Computed values

Formula  Space group  Case  Functional  Result
ordered Sn₀.₅Ge₀.₅STe₀.₂₅Se₀.₇₅  -  atomically thin sheet, biaxially strained in plane by -1.6%  DFT-LDA  energy relative to the unstrained cell 6.283 meV/atom; mean in-plane stress, positive in tension -1.633 N/m
MgAgCu  Imma  -1% uniaxial strain along [010]  GGA-PBEsol  volume 16.3 Å³/atom